According to learned potential, on a structure that it relaxed and DFT didn't, the (112) surface of Ga₅CoSc (space group P4/mmm) has a N adsorption energy from a machine-learned potential (geometry optimized with that potential, not DFT) of -0.41 eV, a N₂ adsorption energy from a machine learning potential (structure relaxed with that potential, not DFT) of -0.51 eV and a MLIP adsorption energy of N relative to that of N₂ (MLIP-relaxed structure, no DFT relaxation) of 0.10 eV. According to learned potential, on a structure that it relaxed and DFT didn't, the (110) surface of CoFe₂Tc (space group Fm3̄m) (slab: large) has a N adsorption energy from a machine-learned potential (geometry optimized with that potential, not DFT) of -1.49 eV, an O adsorption energy from a machine-learned potential (geometry optimized with that potential, not DFT) of -1.01 eV and a MLIP-predicted adsorption energy difference (N minus O) at the MLIP-optimized geometry without DFT reoptimization of -0.48 eV.